Computed values

ordered Hf0.5Zr0.5S2 [P-4m2]; GGA-PBEsol; lattice parameter a 4.349 angstrom; unit cell dimension c 6.298 angstrom; density 5.546 g/cm3; mean distance to the closest neighbouring atom 2.526 angstrom
CsSrBr3 [Pnma], -1.5% uniaxial strain along [010]; GGA-PBEsol; lattice parameter a 8.417 angstrom; b 11.48 angstrom; unit cell dimension c 8.140 angstrom; density 3.887 g/cm3; mean distance to the closest neighbouring atom 3.105 angstrom; min. Br–1NN distance 2.969 angstrom
Sc3InN4 [C2/m], -0.5% biaxial strain in the (001) plane; GGA-PBEsol; lattice parameter a 20.84 angstrom; b 3.184 angstrom; unit cell dimension c 5.554 angstrom; density 5.534 g/cm3; mean distance to the closest neighbouring atom 2.225 angstrom; min. Sc–1NN distance 2.192 angstrom
Al2GaInSc8N12 [P-1], -1.5% biaxial strain in the (001) plane; GGA-PBE; lattice parameter a 6.222 angstrom; b 6.223 angstrom; unit cell dimension c 8.272 angstrom; density 4.944 g/cm3; mean distance to the closest neighbouring atom 2.169 angstrom; min. Ga–1NN distance 2.162 angstrom
CuO [Cmce], -1.2% biaxial strain in the (001) plane; r²SCAN+rVV10; lattice parameter a 3.860 angstrom; b 5.134 angstrom; unit cell dimension c 7.910 angstrom; density 6.741 g/cm3; mean distance to the closest neighbouring atom 1.940 angstrom; min. O–1NN distance 1.940 angstrom [observed: unstrained CuO (C2/c): density = 6.45 g/cm³ (298 K)]
AlGaB2N4 [P3m1]; GGA-PBEsol; lattice parameter a 2.855 angstrom; unit cell dimension c 18.95 angstrom; density 4.328 g/cm3; mean distance to the closest neighbouring atom 1.674 angstrom
MoW3S4Se4 [Pmm2], -2% biaxial strain in the (010) plane; PBE+D3(BJ); lattice parameter a 3.149 angstrom; b 12.55 angstrom; unit cell dimension c 5.454 angstrom; density 8.412 g/cm3; mean distance to the closest neighbouring atom 2.458 angstrom; min. W–1NN distance 2.407 angstrom
AlGa2InSe4 [P3m1]; PBE+D3(BJ); lattice parameter a 3.820 angstrom; unit cell dimension c 32.47 angstrom; density 4.833 g/cm3; mean distance to the closest neighbouring atom 2.513 angstrom; min. In–1NN distance 2.615 angstrom; largest In–ligand distance in the first coordination shell 2.656 angstrom